Calculated properties

| Crystal | Space group | Method | Formation energy per atom [eV per atom] |
|---|---|---|---|
| rhombohedral In₄Al₃P₄Sb₃ | R3m | DFT-r2SCAN | -0.3 |